When trigonal RuRhNi$_2$ [P3m1] is calculated with PBEsol, the DOS near E$_F$ (about ±0.4 eV) is 1.570 states/eV per atom, the spin polarization near the Fermi level is -6.56 % and the largest single-site spin moment (m$_{max}$) is 0.169 Bohr magnetons.